DFT results

Crystal & System & Theory & Remark & Change in the vacuum energy level from the adsorbate-free to the adsorbate-covered surface [eV] \\
\hline
amorphous HfO$_{2}$ with a surface OH density of 6.7 nm⁻² & intact adsorbed BF3, surface coverage 0.84 nm⁻² & r²SCAN on r²SCAN+rVV10 geometries & one small patch, and a learned potential made the glass; a bond of the surface opens & 0.47 \\
Si(100)-(2×1), with one Cl on each dimer atom & reacted InMe3 (split into C2H6ClIn (with Cl from the slab, with no bond to the surface) and CH3 (on Si)), coverage 0.85 per nm² & r²SCAN on r²SCAN+rVV10 geometries & other products may be lower & -0.26 \\